Calculated properties

Within r2SCAN, CdZnTeS in #160 (temperature: 300) is found to have a phonon thermal conductivity κph in the direction where it is highest, from the Boltzmann equation with r2SCAN at 300 K of 11.33 W m-1 K-1, a r2SCAN-BTE orientationally averaged lattice thermal conductivity at 300 K in the isotopically pure limit of 10.70 W m-1 K-1, a four-phonon contribution to the total scattering rate of heat-carrying phonons at 300 K (BTE, r2SCAN) of 21.9 %, a phonon mean free path at 50% cumulative lattice thermal conductivity at 300 K (BTE, r2SCAN) of 147.6 nm, a r2SCAN-BTE κl ∥ a at 300 K of 11.33 W m-1 K-1 and a κph(300 K) parallel to b from the Peierls–Boltzmann equation at the r²SCAN level of 11.33 W m-1 K-1. The (101) surface of CoZnInGa in P42nm (no spin) was studied in r2SCAN, where its surface formation energy equals 1.2 J/m². ErNiZnSi₂ in #65 was studied in r2SCAN, where its volumetric mass density equals 6.97 g/cc, its E_compound − E_competing phases equals 173 meV per atom and its electronic density of states at the Fermi level N(EF) equals 0.42 per eV per atom. Within r2SCAN, GaSb(BO₃)₂ in #148 is found to have a ¹²¹Sb quadrupole coupling constant of 1.90 mm/s. Ti₃Ru₃AsP₂ in #143 was studied in r²SCAN+rVV10, where its net spin moment equals 0.0 Bohr magnetons per atom. Ti₂Be₂C₃ in #166 was studied in r2SCAN, where its net spin moment equals 0.0 Bohr magnetons per atom. Within HSE06 with spin-orbit coupling where it matters, averaged at 300 K, over all directions, Be2(NH3)B2N2F4 in P3 (carriers: holes) is found to have a ⟨mh*⟩ (HSE06) of 0.95 m₀. Cu₂Ge₂AsP₃ in #31 was studied in r2SCAN, where its modulus of rigidity equals 37 GPa and its Young's modulus (Y) equals 97 GPa. Within r²SCAN, from the optical spectrum, La2LuTh4N7 in P1 is found to have a free-carrier plasma frequency ωp of 4.47 eV. Within r²SCAN+rVV10, Al5Nb3O12 in Cmcm is found to have a volumetric mass density of 5.04 g/cc, an E_compound − E_competing phases of 99 meV per atom and an E_coh of 6.65 eV atom⁻¹. Within r2SCAN, LiBeAs in #129 (temperature: 300) is found to have a phonon thermal conductivity κph in the direction where it is highest, from the Boltzmann equation with r2SCAN at 300 K of 10.56 W m-1 K-1, a r2SCAN-BTE orientationally averaged lattice thermal conductivity at 300 K in the isotopically pure limit of 8.65 W m-1 K-1, a four-phonon contribution to the total scattering rate of heat-carrying phonons at 300 K (BTE, r2SCAN) of 9.4 %, a phonon mean free path at 50% cumulative lattice thermal conductivity at 300 K (BTE, r2SCAN) of 18.9 nm, a r2SCAN-BTE κl ∥ a at 300 K of 10.56 W m-1 K-1 and a κph(300 K) parallel to b from the Peierls–Boltzmann equation at the r²SCAN level of 10.56 W m-1 K-1. BaCd2Sb2 in I41/amd was studied in r2SCAN, where its volumetric mass density equals 5.25 g/cc and its E_coh equals 2.37 eV atom⁻¹. Within r2SCAN, Ca₂Ni in #62 is found to have a volume per atom of 29 Å³/atom. YAgTe₂ in #156 was studied in HSE06, where its computed Eg equals 1.8 eV. silicon disulfide in #43 was studied in HSE06, where its computed min. direct gap equals 4.25 eV. MgAl₃GeN₅ (120) in #31 was studied in r2SCAN, where its surface formation energy equals 2.2 J/m². NbTe3I in P-1 was studied in r²SCAN+rVV10, where its volumetric mass density equals 5.73 g/cc and its E_coh equals 3.54 eV atom⁻¹. Within r2SCAN, Tl₃BiO₃ in #198 is found to have a formation energy from the elements of -0.9 eV atom⁻¹. Zr₂Ta₂O₉ in #10 was studied in HSE06, where its computed Eg equals 4.2 eV. TaSi2N4 in P63/mmc was studied in r2SCAN, where its largest atomic magnetic moment equals 0.28 μ_B, its μ_0M_s equals 0.00 T and its energetic preference for ferromagnetism over the lowest-lying alternative ordering equals -47 meV per magnetic atom. Within r2SCAN, Ti₇O₈N₃ in #12 is found to have a width of the transparency window above the lowest plasmon of 0.00 eV, a photon-energy span of the hyperbolic band of 0.32 eV, a C* of 12, a color coordinate L* of 43, an a* of 7 and a colour coordinate b* of -10. Within r²SCAN+rVV10, Cs₂SnSb₂ in #72 is found to have a net spin moment of 0.0 Bohr magnetons per atom. Within r2SCAN, Hg₃V₂O₆ in #14 is found to have a modulus of rigidity of 13 GPa and a Young's modulus (Y) of 34 GPa. tin monophosphide in #63 was studied in r2SCAN, where its volume per atom equals 23 Å³/atom.